Simulation summary

B at the Σ5 (210)/[001] symmetric tilt GB in body-centred cubic Mo, one solute atom per 0.89 nm² by r²SCAN (remark: this method missed its lab check) → minimum segregation energy over all sites, relative to an interstitial site in bulk Mo (negative if bound) -3.21 eV